{"formula": "cassiterite (tin(IV) oxide)", "case": "Si dopant on a Sn site, neutral", "xc": "r2SCAN", "shortest Si–O distance around Si (×4) [Å]": 1.84, "stretching force constant between silicon and each of its 4 nearest oxygen atoms [eV/Å²]": 2.1, "d(Si–O) for the 5th–6th nearest O atoms [Å]": 1.89, "Si–O stretching force constant for the 5th to 6th nearest O atoms [eV/Å²]": -0.5}
{"formula": "2×1-reconstructed Si(001) with all other surface sites terminated by Cl", "case": "reaction Ge2H6(g) → Ge2H5* + H* (dissociative adsorption) at the two atoms of one dimer (bare Si and bare Si), 2.36 nm² cell", "xc": "transition-state theory on r²SCAN+rVV10", "remark": "this method missed its lab check on barriers", "log10 of the number of barrier crossings per second per free site from the gas at 1 Torr and 600 °C": 4.3, "log10 of the number of barrier crossings per second per free site from the gas at 1 Torr and 800 °C": 3.9, "log10 of the number of barrier crossings per second per free site from the gas at 1 Torr and 1000 °C": 3.6, "decadic logarithm of the unimolecular rate constant (s⁻¹) for reaction of the adsorbed complex at 400 °C": 10.7, "decadic logarithm of the unimolecular rate constant (s⁻¹) for reaction of the adsorbed complex at 600 °C": 11.2, "decadic logarithm of the unimolecular rate constant (s⁻¹) for reaction of the adsorbed complex at 800 °C": 11.5}
{"formula": "transfer of one hydrogen atom from adsorbed CH3OH to the Mo/N-terminated β-Mo2N(001) surface to leave adsorbed CH3O", "xc": "harmonic transition-state theory on RPBE//rev-vdW-DF2", "log10 of the rate constant of the forward reaction in s⁻¹ at 200 °C": 7.3, "log10 of the rate constant of the forward reaction in s⁻¹ at 300 °C": 8.2, "log10 of the rate constant of the forward reaction in s⁻¹ at 400 °C": 8.9, "log10 of the reverse rate constant in s⁻¹ at 300 °C, per site at unit coverages": 1.7, "log10 γ at 300 °C, γ = reaction probability per gas-surface collision": -5.6}
{"formula": "gas-phase reaction WF6(thf) → WF6 + THF", "case": "thf: tetrahydrofuran", "xc": "CCSD(T)//PBE0-D3(BJ)", "bond dissociation enthalpy, ΔH_298 [kJ mol⁻¹]": 17.6}
{"formula": "the gas-phase reaction MgCl(SH) → MgCl + SH", "xc": "ωB97M(2)//PBE0-D3(BJ)", "remark": "not checked against measurements", "bond dissociation enthalpy, ΔH_298 [kJ mol⁻¹]": 334.0}
{"formula": "the reaction COH* → OH* + C* on Ni/Si-terminated NiSi(111)", "xc": "harmonic transition-state theory on RPBE//rev-vdW-DF2", "remark": "the surface itself rearranges", "log10 of the reverse rate constant in s⁻¹ at 300 °C, per site at unit coverages": -4.4}
{"formula": "cleavage of bromine from surface-bound SiHBr3, with SiHBr2 and Br both staying adsorbed, on NbSi2(10-12) terminated by silicon", "xc": "rev-vdW-DF2", "remark": "this method missed its lab check; a lower path, on which other bonds change too, may exist; further bonds break past the saddle", "activation energy from the adsorbed reactant [eV]": 0.23, "energy of the activated complex relative to the reactant in the gas phase [eV]": -0.25}
{"formula": "4H-carborundum", "case": "pair made of a N dopant on a C site and C on the Si site, 4H polytype, charge +1, on the Si site with 4 C at 1.88 to 1.89 Å and the C site with 4 Si at 1.88 to 1.90 Å, atom: N with 3 Si at 1.78 Å, part of the defect", "xc": "r2SCAN", "ground-state Bader charge of N [e]": -2.24}
{"formula": "amorphous In-Ga oxide (In:Ga = 3:1)", "case": "O atom (bonded to 3 In and 1 Ga; 2.88 Å from the defect) at interstitial H (charge +1; as a hydroxyl; nearest metals In at 2.4 Å, Ga at 2.7 Å, In at 2.7 Å, In at 2.8 Å and In at 2.9 Å)", "xc": "HSE06 on r²SCAN geometries", "remark": "such values missed their lab check; a learned potential made the glass", "¹⁷O C_Q [MHz]": 1.57}
{"formula": "the reaction SiH2CH3* → CH3* + SiH2* on Ru(0001)", "xc": "harmonic transition-state theory on RPBE//rev-vdW-DF2", "remark": "a bond is so stretched that an adsorbate may be little more than its pieces; the barrier may be far too high, as the path may not begin at the reactant's lowest pose", "log10 of the rate constant of the forward reaction in s⁻¹ at 200 °C": -1.3, "log10 of the rate constant of the forward reaction in s⁻¹ at 300 °C": 1.0, "log10 of the rate constant of the forward reaction in s⁻¹ at 400 °C": 2.7}
{"formula": "breakdown of CHCOH already adsorbed on nickel (111) into COH* and CH*", "xc": "RPBE//rev-vdW-DF2", "activation energy from the adsorbed reactant [eV]": 0.99, "energy of the activated complex relative to the reactant in the gas phase [eV]": -1.34}
{"formula": "OH-terminated amorphous SiO2 (4.1 OH nm⁻²)", "case": "reaction O-H* + HfCp(NMe2)3 → O-Hf(C5H5)(NMe2)2* + HNMe2 (HfCp(NMe2)3 = (cyclopentadienyl)tris(dimethylamido)hafnium) at a full inhibitor layer of benzotriazole (bound by benzotriazole + OH* → C6H4N3* + H2O; 2.1 per nm²), 1.45 nm² cell", "xc": "optB88-vdW//r²SCAN+rVV10", "remark": "not checked against measurements; from a constrained structure, not a true saddle; one patch of a glass that a learned potential made; the slab has a lower form; the top may be a constrained point on the way into the layer", "transition-state energy relative to the separated reactants [eV]": -0.92, "TS energy on the inhibited surface relative to that on the uninhibited surface, each at its best site [eV]": 0.98}
{"formula": "fcc Ir Σ5 (001) twist grain boundary containing Si", "case": "one solute atom per 0.74 nm²", "xc": "PBEsol", "remark": "only its sign in r2SCAN was checked against measurements", "solute-induced change in the work of separation per solute atom in the Rice-Wang model, solute staying where cleavage leaves it (negative = embrittling) [eV]": -0.27}
{"formula": "Ge in place of one W atom 3.1 Å below the W(100) surface", "xc": "BEEF-vdW on rescaled rev-vdW-DF2 geometries", "remark": "the same calculation in rev-vdW-DF2 missed its lab check on pure metals", "Ge_W defect formation energy with chemical potentials from solid Ge and solid W [eV]": 1.12, "energy of the impurity at this site relative to the same kind of site 4.6 Å deep (negative means more stable here) [eV]": -0.47}
{"formula": "unsupported 8-cation-layer Hf0.5Zr0.5O2 (111) slab cleaved from the monoclinic P21/c phase", "case": "Hf and Zr in alternate planes, bare", "xc": "one-shot HSE06 on r²SCAN+rVV10 orbitals and geometries", "remark": "not checked against measurements", "surface energy γ (mean of both faces) [J/m²]": 1.3, "ΔE_tot w.r.t. the bulk P21/c phase [meV per cation]": 247.2}
{"formula": "2H-WS2 (P63/mmc) with Nb on 3.12% of the W sites (5.7×10²⁰ cm⁻³)", "case": "bulk layered crystal, periodic array of neutral dopants, at the undoped r2SCAN+rVV10 lattice, no spin-orbit coupling", "xc": "HSE06 on r²SCAN+rVV10 geometries", "remark": "not checked against measurements", "zone-folding-corrected Fermi velocity ratio vF(doped)/vF(undoped band)": 1.02, "unfolded spectral weight at the Fermi level [%]": 85, "relative Nb weight in the band's Fermi-surface states [%]": 6.0, "percentage contribution of the replaced atom to the undoped band at the Fermi level [%]": 2.1}
{"formula": "scission of CH2N* into HCN* and H* on γ-TiAl(110) terminated by Al", "xc": "RPBE//rev-vdW-DF2", "activation energy from the adsorbed reactant [eV]": 0.76}
{"formula": "amorphous Si3N4 with 4.3 NH2 and 4.3 NH per nm²", "case": "reaction [C2H3O2]* + Hf(NO3)4 → NO3* + [C2H3O2]Hf(NO3)3 at a full inhibitor layer of acetic acid (bound by AcOH + NH2* → C2H3O2* + NH3; 4.3 per nm²), 1.16 nm² cell", "xc": "r²SCAN+rVV10", "remark": "not checked against measurements; its edge-sharing tetrahedra may be unusually reactive; one patch of a glass that a learned potential made; the slab has a lower form", "reaction energy from the separated reactants to the separated products [eV]": 0.93}
{"formula": "a-GaZnO (Ga:Zn = 1:5)", "case": "Zn atom (bonded to 4 O; 2.71 Å from the defect) at an O vacancy holding one H (charge +1; as H on metal; the missing O was bonded to 4 Zn; nearest metals Zn at 1.8 Å, Zn at 1.9 Å, Zn at 1.9 Å, Zn at 2.7 Å and Ga at 3.8 Å)", "xc": "LAK on r²SCAN geometries", "remark": "such values missed their lab check; a learned potential made the glass", "⁶⁷Zn NMR quadrupolar coupling parameter C_Q [MHz]": 35.3}
{"formula": "an N dangling bond (backed by two Si and one Ga) near the interface of Si3N4 on the polar faces of GaN", "case": "1.3 Å into the amorphous Si3N4 from interface 1, the Ga face, (0001), of GaN against Si3N4, total charge 0, reaction: N-H + H′2 → N-H′ + HH′", "xc": "r²SCAN+rVV10", "remark": "one path at one site in one model; an end point may not be fully relaxed; the path dips below its end; not checked against measurements", "relative energy of the final state (zero = neutral passivated site alone + H2 gas) [eV]": 1.09}
{"formula": "Ia-3 In2O3 containing 1.9×10²¹ W atoms/cm³ in place of 6.25% of the In atoms", "case": "periodic array of neutral dopants, site beside 6 O, at the undoped r2SCAN lattice, site symmetry 2, no spin-orbit coupling", "xc": "HSE06 on r²SCAN geometries", "remark": "not checked against measurements; another form is close in energy, and other methods may prefer it", "shift of the valence band maximum on doping, referenced to the host atomic cores [eV]": -0.128, "Bloch character retained by the valence band edge [%]": 87, "percentage contribution of tungsten to the valence band maximum (VBM) [%]": 0.2, "VB edge exchange splitting (minority spin minus majority spin) [eV]": 0.013, "CBM shift upon doping, with host-core alignment [eV]": -0.147, "CBM spectral weight [%]": 88}
{"formula": "zinc blende aluminium arsenide", "sg": "F-43m", "case": "Fe dopant on an Al site, neutral, 5 unpaired electrons", "xc": "HSE06", "remark": "one k-point may split these falsely by several percent", "smallest eigenvalue of the on-site force-constant matrix of Fe [eV/Å²]": 8.7, "Fe self-force constant in the principal direction of intermediate stiffness [eV/Å²]": 8.7, "Fe self-force constant along the stiffest principal axis [eV/Å²]": 9.1}
{"formula": "wurtzite ZnO", "sg": "P63mc", "case": "As on O's site, charge +1, spin 1, about C1 symmetry, nucleus: Zn with 3 O at 1.92 Å and 1 As at 2.47 Å, 2.47 Å from the atom with the most spin", "xc": "PBEsol on HSE06 geometries", "⁶⁷Zn quadrupolar coupling constant CQ [MHz]": 44.8, "local spin population from Voronoi analysis [electrons]": 0.116}
{"formula": "Al(C2H5)3* fragmentation step giving Al(C2H5)2* + C2H5* on a NiAl(110) slab with an Al/Ni mixed termination", "xc": "harmonic transition-state theory on r²SCAN+rVV10//rev-vdW-DF2", "remark": "the same calculation in rev-vdW-DF2 missed its lab check on barriers", "log10 of the rate constant of the forward reaction in s⁻¹ at 200 °C": 11.3, "log10 of the rate constant of the forward reaction in s⁻¹ at 300 °C": 11.7, "log10 of the rate constant of the forward reaction in s⁻¹ at 400 °C": 11.9, "log10 of the reverse rate constant in s⁻¹ at 300 °C, per site at unit coverages": 9.6, "log10 γ at 300 °C, γ = reaction probability per gas-surface collision": 0.0}
{"formula": "tetragonal HfO2 (P42/nmc)", "case": "clamped to the polar phase's (101) plane at 0% biaxial strain, in its own lowest orientation", "xc": "LDA", "remark": "not checked against measurements", "smallest pseudocubic lattice constant [Å]": 4.977, "middle pseudocubic lattice parameter [Å]": 5.013, "largest of the three pseudocubic cell lengths [Å]": 5.113}
{"formula": "SnCdCa", "sg": "P-62m", "case": "r2SCAN structure", "xc": "r²SCAN+SOC + Boltzmann transport with a constant mean free path", "remark": "not checked against measurements", "orbital magnetoresistance with the field perpendicular to the current (three-axis average, field × mean free path = 100 T nm) [%]": 3.4, "orbital magnetoresistance with the field perpendicular to the current (three-axis average, field × mean free path = 1000 T nm) [%]": 120, "orbital Δρ/ρ (B ∥ I, three-axis average, Bℓ = 100 T nm) [%]": 1.2, "orbital Δρ/ρ (B ∥ I, three-axis average, Bℓ = 1000 T nm) [%]": 21}
{"formula": "hydroxylated m-ZrO2(-111) with 4.5 bridging OH/nm²", "case": "H2 adsorbed on a full inhibitor layer of acetic acid (bound by AcOH + OH* → C2H3O2* + H2O; 4.5 per nm²), 1.33 nm² cell, gas at 10 Pa", "xc": "transition-state theory on HSE06-D3(BJ)//r²SCAN+rVV10", "remark": "r2SCAN+rVV10 missed its lab check on layers' densities and losses", "common logarithm of the fraction of sites occupied by the intact molecule at equilibrium at 250 °C, disregarding reactions": -7.5}
{"formula": "amorphous InGaZnO4", "case": "O atom (bonded to 2 Ga and 1 Zn; 3.14 Å from the defect) at interstitial H (charge -1; as a hydroxyl; nearest metals Zn at 2.3 Å, In at 2.4 Å, Zn at 2.4 Å, Zn at 2.5 Å and Zn at 2.8 Å)", "xc": "r2SCAN", "remark": "not checked against measurements; a learned potential made the glass; it may ionize in a larger cell; metals trap two of the electrons, and in HSE06 such forms are almost never as stable as charge +1; includes a lasting rearrangement of the glass; without the cell's charged background, about 0.2 eV higher per unit of positive charge; with the core hole its sign may differ", "O 1s binding energy shift in the initial-state approximation, relative to the O mean in the pristine film [eV]": 0.11, "initial-state O 1s core-level shift (CLS) from the same atom's binding energy in the pristine structure [eV]": 0.03}
{"formula": "SiF2 adsorbed on Si/Ti-terminated C54-TiSi2(131) (axes a < b < c)", "xc": "RPBE//rev-vdW-DF2", "remark": "the same calculation in rev-vdW-DF2 missed its lab check", "ΔE_ads (negative for stable adsorption) [eV]": -1.97, "formation energy taking HF(g), SiH4(g) and H2(g) as reference states [eV]": -2.86}
{"formula": "gaseous SeF5", "case": "name: selenium pentafluoride", "xc": "ωB97M-V//ωB97X-D3(BJ)", "remark": "not checked against measurements", "ionization energy without geometry relaxation [eV]": 12.28, "IE_ad [eV]": 10.84, "vertical EA [eV]": 4.05, "VDE of the anion [eV]": 5.99}
{"formula": "CCHCHCHCHC adsorbed on Rh(111)", "xc": "rev-vdW-DF2", "remark": "this method missed its lab check", "ΔEf [CH4(g)/H2(g) reference] [eV]": 5.46}
{"formula": "CH2CCH2/Mo(321)", "xc": "r²SCAN+rVV10//rev-vdW-DF2", "remark": "the same calculation in rev-vdW-DF2 missed its lab check", "ΔE_ads (negative for stable adsorption) [eV]": -3.38, "ΔEf [CH4(g)/H2(g) reference] [eV]": 1.82}